| crystal | symmetry | case | functional | remark | result |
|---|---|---|---|---|---|
| amorphous In-Ga-Zn-O (In:Ga:Zn = 1:3:2) | - | O atom (bonded to 3 Ga; 2.18 Å from the defect) at interstitial H (charge -1; as a hydroxyl; nearest metals Ga at 2.4 Å, Zn at 2.4 Å, In at 2.7 Å, Ga at 3.0 Å and Ga at 3.0 Å) | r2SCAN | such values missed their lab check; a learned potential made the glass; metals trap two of the electrons, and in HSE06 such forms are almost never as stable as charge +1 | NQCC C_Q for ¹⁷O 5.00 MHz; EFG asymmetry parameter η 0.45 |
| isolated Pd adatom at a close-packed step edge of Ir(100) | - | - | transition-state theory on RPBE with r2SCAN+rVV10's prefactor | the same calculation in r2SCAN+rVV10 missed its lab check on barriers | per-path rate constant for hopping along the foot of the step at 25 °C 15000 s⁻¹; per-path rate constant for hopping along the foot of the step at 100 °C 770000 s⁻¹; per-path rate constant for hopping along the foot of the step at 250 °C 6.6e+07 s⁻¹; per-path rate constant for hopping along the foot of the step at 400 °C 7.9e+08 s⁻¹ |
| O diffusion along the coherent interface of W(001) with TiN(001) | - | matched at 1:1 surface cells, rotated by 0°, TiN strained by 5.9% and 5.9% | r2SCAN | this method missed its lab check; an idealized interface | migration activation energy E$_m$ of the O interstitial along [010] 0.41 eV; migration activation energy E$_m$ of the O interstitial along [$\bar{1}$00] 0.41 eV |
| the N-terminated rock-salt TaN(111) / CsCl-type NiAl(110) junction | - | listed from the bottom up, matched at 11:8 surface cells, strained by up to 1.8%, each crystal's close-packed rows turned from the last one's by 8° | r2SCAN | this method missed its lab check; an idealized interface; a layer is distorted or partly rebuilt; counted to the lower form of the bare face | adhesion work W$_a$ of NiAl on underlying TaN 1.29 J/m² |
| hydroxylated MgO(111), with 13.1 bridging OH per nm² | - | band of the O-H stretch of OH bonded to three Mg (9 modes per cell) at the reacting site before the step O-H* + Hf(NMe2)4 → O-Hf(NMe2)3* + HNMe2, 0.9 nm² cell | rev-vdW-DF2 | such values missed their lab check in r2SCAN+rVV10 | intensity-weighted band center in the harmonic approximation 3779 cm-1 |
| gaseous LaCl2(OSiMe3) | - | name: dichloro(trimethylsiloxo)lanthanum | r2SCAN-D4//ωB97X-D3(BJ) | not checked against measurements | VIE 9.20 eV; AIE 8.67 eV; vertical first electron affinity 1.10 eV; EA (adiabatic) 1.20 eV; anion vertical detachment energy 1.35 eV |
| cubic scandium(III) oxide | - | N atom occupying an O lattice site (N$_{\mathrm{O}}$), net spin 1 μB at charge +4 and 2 μB at charge +3, in a metastable form at charge +4 | DD-r2SCAN | may be a broken-symmetry spin state; one charge is never the lowest (negative U); an unsure charge correction; such values missed their lab check | Franck–Condon shift d$_{FC}$ in charge state +4, from the geometry of charge state +3 0.91 eV; S$_{HR}$ in charge state +4, from the geometry of charge state +3 19; effective phonon energy ħΩ in charge state +4, along the +4/+3 configuration coordinate 41 meV; Franck–Condon shift d$_{FC}$ in charge state +3, from the geometry of charge state +4 1.51 eV; S$_{HR}$ in charge state +3, from the geometry of charge state +4 28; effective phonon energy ħΩ in charge state +3, along the +4/+3 configuration coordinate 50 meV |
| O vacancy near the interface of amorphous SiO$_2$ on monolayer MoS$_2$ | - | 2.5 Å into the amorphous SiO2 from interface 1, total charge 0, reaction: Si-Si + HCl → Si-Cl + H-Si | HSE06+D3(BJ) | one path at one site in one model; not checked against measurements | E$_{TS}$ − E$_{IS}$ 0.96 eV; E$_{TS}$ − E$_{FS}$ 2.98 eV; energy of the final state relative to the initial state -2.02 eV |
| amorphous Ga-Zn-O with Ga:Zn = 1:5 | - | Zn atom (bonded to 5 O; to 4 O without the defect; 2.31 Å from the defect) at interstitial H (charge -1; as a hydroxyl; nearest metals Zn at 2.3 Å, Zn at 2.3 Å, Ga at 2.4 Å, Zn at 2.4 Å and Zn at 2.6 Å) | HSE06 on r2SCAN geometries | such values missed their lab check; a learned potential made the glass; it may ionize in a larger cell; metals trap two of the electrons, and in HSE06 such forms are almost never as stable as charge +1 | ⁶⁷Zn NQCC (C_Q) -20.8 MHz |
| amorphous Ga-Zn-O with Ga:Zn = 1:2 | - | Zn atom (bonded to 4 O at 1.86 to 2.13 Å), defect-free, quenched sample 3 | r2SCAN | such values missed their lab check; a learned potential made the glass | ⁶⁷Zn NQCC (C_Q) -30.8 MHz; EFG asymmetry parameter η 0.51 |
| amorphous InGaZnO4 with 6.9 OH per nm² | - | band of the rock of CH3 bonded to C (mixed with the C-C stretch of CH3 bonded to C; the 3rd highest in wavenumber of 3 such; 2 modes per cell) at the reacting site after the step O-AlMe(OiPr)* + H2O → O-Al(OH)(OiPr)* + CH4 (earlier: AlMe2(OiPr) monomer binds at O-H and loses Me as CH4), 1.2 nm² cell | PBEsol | such values missed their lab check in r2SCAN+rVV10; one small patch, and a learned potential made the glass; the product may have lower forms | intensity-weighted band center in the harmonic approximation 900 cm-1 |
| unpassivated (110) face of rutile-structured TiO$_2$ | - | ordered monolayer of the carboxylic acid C7H5F9O2 (R-COOH → RCOO* + H*, R = 1H,1H,2H,2H-perfluorohexyl, H* on a surface anion), 2.61 molecules per nm², 1 per cell | rev-vdW-DF2 | not checked against measurements; sensitive to the slab's thickness | SAM formation energy per molecule vs the unfunctionalized surface and gas-phase precursor (negative if exothermic) -2.22 eV; SAM formation energy per area vs the unfunctionalized surface and gas-phase precursor (favorable when negative) -5.8 eV/nm² |
| monoclinic HfO2 | P21/c | Nb on Hf's site next to a vacancy of O, charge +2, spin 1/2, on the O site with 3 Hf at a mean 2.08 Å, about C1 symmetry | HSE06 | - | net unpaired spin on all hafnium atoms combined 0.17 electrons; net unpaired spin on all niobium atoms combined 0.56 electrons; net unpaired spin on all oxygen atoms combined 0.28 electrons |
| hydrogen interstitial near the heterointerface of an amorphous La$_2$O$_3$ film on amorphous SiO$_2$ | - | 1.6 Å into the amorphous La2O3 from interface 2, bonded to 1 La + 1 O at charge +1, bonded to 3 La at charge -1 | TASK | one site in one model; the H stays a proton, with its electrons on the stack's own atoms; the same calculation in HSE06 missed its lab check | spacing of the (q/q−1) and (q+1/q) charge transition levels, U_eff = ε(q/q−1) − ε(q+1/q), at q = 0 -2.55 eV |
| zirconium | P6$_3$/mmc | cleavage along the (10$\bar{1}$1) plane, cut between atomic planes 2.06 Å apart | r2SCAN | not checked against measurements; r2SCAN probably overstates the clean faces' magnetism | relaxed work of separation W$_{sep}$ in the 1×1 surface cell (both surfaces combined) 3.41 J/m²; rigid W$_{sep}$ (both faces together, unrelaxed) 3.52 J/m²; maximum traction under rigid separation 15.1 GPa; separation δ at maximum traction 0.99 Å; rigid decohesion energy per bond crossing the cleavage plane 0.60 eV |
| AlN with 33.3% cation-site Y doping in the layered-hexagonal (h-BN-type) phase, layers held planar | - | clamped to the wurtzite phase's (0001) plane at -3% biaxial strain, one quasi-random Al32Y16N48 cell | HSE06 on r2SCAN+rVV10 geometries | not checked against measurements | energy above the wurtzite film 465.5 meV per formula unit |
| amorphous In-Zn oxide (In:Zn = 1:1) | - | Zn atom (bonded to 4 O and 1 H; to 4 O without the defect; 1.83 Å from the defect) at interstitial H (charge -1; as H on metal; nearest metals Zn at 1.7 Å, Zn at 1.8 Å, Zn at 2.8 Å, Zn at 3.1 Å and In at 3.5 Å) | LAK on r2SCAN geometries | such values missed their lab check; a learned potential made the glass; usually not the lowest form at this charge | ⁶⁷Zn NQCC (C_Q) -5.4 MHz |
| zinc orthostannate | P4$_1$22 | As atom occupying a Sn lattice site (As$_{\mathrm{Sn}}$), with the pure elements as reservoirs | rev-vdW-DF2 with HSE06 band edges | not checked against measurements | defect formation enthalpy with the Fermi energy at midgap 0.64 eV; lowest-formation-energy charge state at midgap 1 e |
| dissociation of adsorbed SiCl$_3$F into adsorbed SiCl$_3$ and F on the Co/Si-terminated CoSi$_2$(110) surface | - | - | RPBE//rev-vdW-DF2 | not checked against measurements | ΔE of reaction with adsorbates at infinite separation -0.25 eV |
| α-cristobalite SiO2(101) with 4.9 single silanols per nm² | - | band of the bend of OH bonded to Si (the highest in wavenumber of 3 such; one mode per cell) at the reacting site after the step Hf-O-H* + ZnEt2 → Hf-O-ZnEt* + C2H6 (earlier: HfCl4 binds at O-H and loses Cl as HCl, then H2O replaces the grafted group's Cl with OH, releasing HCl (three times)), 1.6 nm² cell | r2SCAN+rVV10 | not checked against measurements; the product may have lower forms | surface-normal component of the infrared intensity per cell 42 km/mol |
| Si–Si bond oxidation in SiH$_2$(SiH$_3$)-SiH$_3$ (Si cluster model) by aqueous HO$_2$⁻ | - | 6 further explicit waters, etchant at 1 mol/L, multistep oxidation | LC-ωPBE-D3(BJ)/SMD//B3LYP-D4 | this method missed its lab check | Gibbs free energy of activation ΔG‡ at 25 °C for the greatest climb from the reactants or any previously reached minimum 87.1 kJ mol⁻¹; log10 k (Eyring, per bond, k in s⁻¹, 25 °C, 1 M etchant) -2.5 |
| Al(C2H5)3 adsorbed on Al-terminated γ-TiAl(110) precovered with 17.5 Al per nm² | - | 1.37 nm² cell | r2SCAN+rVV10//rev-vdW-DF2 | the same calculation in rev-vdW-DF2 missed its lab check on clean surfaces; an adsorbed state may be short-lived; it may split as it lands; the slab's lower magnetic state isn't used | coverage-induced change in adsorption energy from the clean surface (positive if weaker) 0.14 eV |
| rutile SnO2 | P42/mnm | N on O's site next to N on O's site, charge +2, spin 1, about C1 symmetry, nucleus: Sn with 6 O at 2.04 to 2.07 Å, 4.58 Å from the atom with the most spin | r2SCAN on HSE06 geometries | - | Voronoi spin population of the atom 0.000 electrons |
| 4H-silicon carbide | P6$_3$mc | Be atom occupying a Si lattice site complexed with a vanadium atom occupying a Si lattice site, 4H polytype, charge -2, spin 1/2, on the hexagonal site of Si and the quasi-cubic site of Si, about Cs symmetry, nucleus: C with 3 Si at 1.86 to 1.87 Å and 1 V at 2.09 Å, 2.09 Å from the atom with the most spin | r2SCAN on HSE06 geometries | in a test radical the isotropic part was over 25% off the all-electron value | A$_{iso}$(¹³C) -15.6 MHz; axial component b of the carbon-13 hyperfine tensor (A∥ = a + 2b) -1.04 MHz |
| HfF$_4$(100) surface | - | reaction Hf* + DME(g) → Hf(DME)* (DME = 1,2-dimethoxyethane) at a top Hf atom (originally bonded to 6 F), 1.52 nm² cell | rev-vdW-DF2//r2SCAN+rVV10 | not checked against measurements | reaction energy of ligand uptake -1.56 eV |
| (01$\bar{1}$2) GaF$_3$ at the fivefold site | - | reaction Ga(tfac)3* → Ga vacancy + Ga(tfac)3(g) (tfac = trifluoroacetylacetonate) at a top Ga atom (originally bonded to 5 F), 2.01 nm² cell | ωB97M-V//r2SCAN+rVV10 | not checked against measurements; a state may be metastable | energy required for desorption of the etch product 3.00 eV |
| bare Pt(111) surface | - | Pt atom (in C9H15Pt; bonded to 8 C) of the adsorbed product of the step Pt(MeCp)Me3 → C9H15Pt* + H* (Pt(MeCp)Me3 dissociates at a C-H bond of the ring's methyl), coverage 0.94 per nm² | r2SCAN ΔSCF on r2SCAN+rVV10 geometries | its lab check passed, but had no case like this; the program warned about the relaxation's electronic state; the product may have lower forms; less sure for a transition metal in a compound | initial-state contribution to the substrate-referenced platinum 4f7/2 binding-energy shift 0.99 eV |
| amorphous In-Ga-O with In:Ga = 2:1 | - | O atom (bonded to 3 In; 2.69 Å from the defect) at an O vacancy holding one H (charge +1; as H on metal; the missing O was bonded to 2 In and 2 Ga; nearest metals Ga at 2.0 Å, In at 2.0 Å, In at 2.2 Å, Ga at 2.5 Å and Ga at 3.7 Å) | LAK on r2SCAN geometries | such values missed their lab check; a learned potential made the glass | NQCC C_Q for ¹⁷O 4.58 MHz |
| ruthenium metal | P6$_3$/mmc | brittle cleavage along a (0001) sheet of Zr solutes occupying Ru lattice sites, 3.95 Zr per nm² or 1 per 4 primitive cells of the plane, neutral cell, cut between atomic planes 2.13 Å apart, with Zr on the relaxed surface after cleaving | r2SCAN | - | QTAIM atomic charge q(Zr) 1.48 e; nearest Zr–Ru separation 2.734 Å; Zr height above the topmost host atom 0.40 Å |
| amorphous In-Ga-O with In:Ga = 1:5 | - | Ga atom (bonded to 4 O; 2.88 Å from the defect) at an O vacancy (charge +2; the missing O was bonded to 2 Ga; nearest metals Ga at 2.7 Å, Ga at 2.7 Å, Ga at 2.9 Å, Ga at 2.9 Å and Ga at 3.4 Å) | r2SCAN | not checked against measurements; a learned potential made the glass; includes a lasting rearrangement of the glass; without the cell's charged background, about 0.2 eV higher per unit of positive charge; with the core hole its sign may differ | initial-state Ga 1s binding energy relative to the average for gallium in the defect-free film -0.21 eV; initial-state ΔBE(Ga 1s) vs. the same atom without the defect -0.30 eV |
| rutile TiO$_2$ supercell (16 formula units) with 1 Pb substituting for Ti and 2 F for O | - | lowest arrangement found, stress-free, space group C2, the ideal rutile cell's axes a ≤ b, single domain at 0 K and fixed strain | r2SCAN+rVV10 with PBEsol's Born charges and ε∞ | this method missed its lab check; the rutile cell can't hold a distortion that may lower it; the cell is polar, so this may be a frozen ferroelectric's response; undoped rutile TiO2 comes out much too soft | effective dielectric constant along the c axis over a ±1 MV/cm field range 186; induced polarisation along the c axis at 1 MV/cm 16.37 μC/cm2; W$_{st}$ (1 MV/cm, E ∥ c) 7.25 J/cm³ |
| amorphous In-Ga-Zn-O (In:Ga:Zn = 2:1:3) | - | O atom (bonded to 1 Ga and 2 Zn; 2.83 Å from the defect) at an O vacancy holding two H (charge +2; as one H on metal and a hydroxyl; the missing O was bonded to 1 Ga and 3 Zn; nearest metals Zn at 1.9 Å, Zn at 2.0 Å, Zn at 2.3 Å, Ga at 3.1 Å and Zn at 3.4 Å) | r2SCAN | such values missed their lab check; a learned potential made the glass | NQCC C_Q for ¹⁷O 4.08 MHz; EFG asymmetry parameter η 0.41 |